DFT results

At the ωB97X-D3(BJ) level, gaseous AlHF⁻ (singlet, anion of: fluorohydridoaluminium) shows a net Hirshfeld charge on the Al atom of -0.29 e, a net Hirshfeld charge on the H atom of -0.29 e and a net Hirshfeld charge on the F atom of -0.41 e.
At the ωB97X-D3(BJ) level, gaseous Al(MeCp)Me2⁺ (doublet, cation of: dimethyl(methylcyclopentadienyl)aluminium) shows a net Hirshfeld charge on the Al atom of 0.57 e, a net Hirshfeld charge on the C₅H₄Me ligand of 0.60 e, a lowest Hirshfeld charge on a single methyl ligand of -0.09 e, a most positive Hirshfeld partial charge among the CH3 ligands of -0.08 e, an integrated spin density on the Al atom (Hirshfeld partitioning) of 0.03 and a spin population on the MeCp fragment from Hirshfeld analysis of 0.85.
According to ωB97X-D3(BJ), gaseous Al(tBu)⁺ (doublet, cation of: (tert-butyl)aluminium) has a net Hirshfeld charge on the Al atom of 0.65 e, a Hirshfeld charge on the tert-butyl group of 0.35 e, an integrated spin density on the Al atom (Hirshfeld partitioning) of 0.37 and a Hirshfeld spin population on the tert-butyl ligand of 0.64.
According to ωB97X-D3(BJ), gaseous AlH2(SiMe3)⁺ (doublet, cation of: dihydrido(trimethylsilyl)aluminium) has a net Hirshfeld charge on the Al atom of 0.56 e, a charge from Hirshfeld population analysis on each terminal H bound to the central Al of -0.10 e, a Hirshfeld charge on the trimethylsilyl ligand of 0.65 e, an integrated spin density on the Al atom (Hirshfeld partitioning) of 0.28, a Hirshfeld spin on each terminal H bound directly to the central Al of 0.03 and a Hirshfeld spin population on the trimethylsilyl ligand of 0.65.
At the ωB97X-D3(BJ) level, gaseous AlH2(hmds)⁺ (doublet, cation of: (bis(trimethylsilyl)amido)dihydridoaluminium) shows a net Hirshfeld charge on the Al atom of 0.54 e, a charge from Hirshfeld population analysis on each terminal H bound to the central Al of -0.12 e, a Hirshfeld charge on the bis(trimethylsilyl)amido ligand of 0.70 e, an integrated spin density on the Al atom (Hirshfeld partitioning) of 0.04, a Hirshfeld spin on each terminal H bound directly to the central Al of 0.02 and a Hirshfeld spin population on the bis(trimethylsilyl)amido ligand of 0.92.
At the ωB97X-D3(BJ) level, gaseous AlMe(O2CH) (name: (formato)(methyl)aluminium) shows a net Hirshfeld charge on the Al atom of 0.39 e, a Hirshfeld charge on the CH₃ ligand of -0.18 e, a Hirshfeld charge on the formato ligand of -0.20 e, an integrated spin density on the Al atom (Hirshfeld partitioning) of 0.80, a methyl Hirshfeld spin population of 0.11 and a Hirshfeld spin population on the formato ligand of 0.09.
At the ωB97X-D3(BJ) level, gaseous AlH2(nBu) (name: butyldihydridoaluminium) shows a net Hirshfeld charge on the Al atom of 0.42 e, a charge from Hirshfeld population analysis on each terminal H bound to the central Al of -0.18 e and a Hirshfeld charge on the butyl ligand of -0.07 e.
At the ωB97X-D3(BJ) level, gaseous Al(iPr)2⁺ (singlet, cation of: diisopropylaluminium) shows a net Hirshfeld charge on the Al atom of 0.87 e and a Hirshfeld charge on each isopropyl ligand of 0.07 e.
According to ωB97X-D3(BJ), gaseous AlMe(NEtMe)⁻ (singlet, anion of: (ethylmethylamido)(methyl)aluminium) has a net Hirshfeld charge on the Al atom of -0.18 e, a Hirshfeld charge on the CH₃ ligand of -0.38 e and a Hirshfeld fragment charge q(NEtMe) of -0.44 e.
According to ωB97X-D3(BJ), gaseous AlCl(SH)⁻ (singlet, anion of: chloro(sulfanyl)aluminium) has a net Hirshfeld charge on the Al atom of -0.18 e, a net Hirshfeld charge on the Cl atom of -0.42 e and a Hirshfeld charge q(SH) of -0.40 e.
At the ωB97X-D3(BJ) level, gaseous AlH2(NMe3) (name: dihydrido(trimethylamine)aluminium) shows a net Hirshfeld charge on the Al atom of 0.08 e, a charge from Hirshfeld population analysis on each terminal H bound to the central Al of -0.19 e, a Hirshfeld charge on the trimethylamine ligand of 0.31 e, an integrated spin density on the Al atom (Hirshfeld partitioning) of 0.79, a Hirshfeld spin on each terminal H bound directly to the central Al of 0.05 and a Hirshfeld spin population on the trimethylamine ligand of 0.1.
At the ωB97X-D3(BJ) level, gaseous AlF2(NH2)⁻ (doublet, anion of: amidodifluoroaluminium) shows a net Hirshfeld charge on the Al atom of 0.12 e, a Hirshfeld charge per F atom of -0.39 e, a Hirshfeld partial charge on the amido ligand of -0.34 e, an integrated spin density on the Al atom (Hirshfeld partitioning) of 0.81, a Hirshfeld spin population per F atom of 0.04 and a Hirshfeld spin population on the NH2 ligand of 0.10.